## Ca0.8Si0.2O1.2 in contact with GaN
dielectric-dependent PBE0 results
remark: a learned potential made the glass
calculated Eg of the dielectric: 5.915 eV

## Zr (0001) on a β-silicon nitride-structured Si3N4 (10−10) substrate
r2SCAN+rVV10 with HSE06 band edges results
n-SBH: 2.93 eV

## Os(0001) on Si3N4(10−10) (β-silicon nitride structure)
r2SCAN+rVV10 with HSE06 band edges results
n-SBH: 3.64 eV

## Li/β-Ga2O3 (001) Schottky contact
r2SCAN results
areal energy density of the interface: -4.99 J/m²

## MgO (100) (Fm-3m)/Si (100) (Fd-3m) interface
r2SCAN+rVV10 with HSE06 band edges results
valence band offset ΔEv (positive if lower in Si): -3.72 eV
conduction band offset ΔEc (positive if lower in Si): 1.86 eV

## Ge_Si substitutional impurity at the PtSi(001)∥Si(001) interface, 0.84·10¹⁴ at./cm²
r2SCAN results
remark: the Fermi level reaches a band edge; an idealized interface; this method failed its lab check
Schottky barrier height for electrons: 0.74 eV
barrier height for hole injection from the contact: 0.04 eV

## TiSi on 6H-SiC(000-1)
r2SCAN results
areal energy density of the interface: 1.87 J/m²

## Zr (0001) (P63/mmc)/CaSc2O4 (100) (Pnma) junction
r2SCAN+rVV10 results
remark: this method failed a lab check: work of separation
separation work: 1.64 J/m²

## Pa-3 CoS2(100) on Pmmn CuTe(001)
r2SCAN+rVV10 results
separation work: 0.30 J/m²
closest atomic contact across the interface: 3.44 angstrom
Φ(CoS2) − Φ(CuTe): 0.04 eV

## Si0.9La0.1O1.19N0.51 in contact with 4H-SiC
r2SCAN with hybrid band edges results
remark: a learned potential made the glass
valence-band offset ΔEv (barrier for holes): 1.147 eV

## Y3Ge5 (001) (Fdd2)/LaYO3 (100) (Pnma) junction
r2SCAN+rVV10 results
remark: this method failed a lab check: work of separation
separation work: 1.03 J/m²

## In2Se3-oct/GaTe van der Waals heterostructure
r2SCAN+rVV10 results
binding energy between the layers: 12.86 meV Å⁻²
d_interlayer: 3.652 angstrom
interface dipole: 0.401 eV